First-principles data

P-3m1 La2O3(0001) on I-42d CuBS2(110) by r2SCAN+rVV10 with HSE06 band edges → band offset VBM(film) − VBM(substrate) -1.39 eV, band offset CBM(film) − CBM(substrate) 1.15 eV